First-principles data

Ru(0001) (clean surface), reaction Ru(dmbd)(CO)3 → Ru(dmbd)(CO)2* + CO* (Ru(dmbd)(CO)3 = tricarbonyl(2,3-dimethylbutadiene)ruthenium) at a full inhibitor layer of (dimethylamino)trimethylsilane (bound by SiMe3(NMe2) → SiC5H14N* + ½ H2; 1.9 per nm²), less one molecule per cell,, 1.57 nm² supercell / r2SCAN+rVV10 (remark: not checked against measurements) / ΔE, separated reactants → adsorbed products -4.55 eV
splitting of MoO2(CH3)F* into co-products MoO2F* and CH3* on the (110) face of molybdenum / r2SCAN+rVV10//rev-vdW-DF2 (remark: this method puts whole depositions too far uphill) / reaction energy with each species adsorbed separately -0.58 eV
amorphous SiO2 with 4.1 OH per nm², reaction O-H* + RuCpEt(CO)2 → O-RuEt(CO)2* + CpH (RuCpEt(CO)2 = dicarbonyl(cyclopentadienyl)(ethyl)ruthenium) at a full inhibitor layer of (dimethylamino)trimethylsilane (bound by SiMe3(NMe2) + H* → SiC3H9* + C2H7N; 2.8 per nm²), 1.45 nm² cell / ωB97M-V//r2SCAN+rVV10 (remark: not checked against measurements; one patch of a glass that a learned potential made; the slab has a lower form) / ΔE, separated reactants → adsorbed products 1.90 eV